Calculated properties

Ba₄Sn₃O₁₀ in I4/mmm, #139 by SOGGA11 (remark: doubtful: it includes the strain energy of another functional's geometry) => enthalpy of formation -1.9 eV atom⁻¹
Zr4Pd4In2BiSb in I-4 by PBEsol => theoretical energy gap 0.5 eV